First-principles data

crystal & system & theory & remark & calculated mean position of the majority-spin C p level in the band gap with respect to the valence band top [eV] & calculated E$_{min}$ − E$_{VBM}$ of the majority-spin C p in-gap band [eV] & calculated majority-spin C p gap-level top, E − E$_{VBM}$ [eV] & occupation of the majority-spin C-p level between the VBM and CBM [%] & C weight of the majority-spin C p gap level [%] \\
\hline
F-43m InP host with carbon incorporated at 1.56% of the indium lattice positions (3.1×10²⁰ cm⁻³) & neutral dopants in periodic images, cell of undoped host at r2SCAN+rVV10, 3m, no SOC & TASK on r²SCAN geometries & not checked against measurements; another form is close in energy, and other methods may prefer it & 0.40 & 0.34 & 0.41 & 100 & 28 \\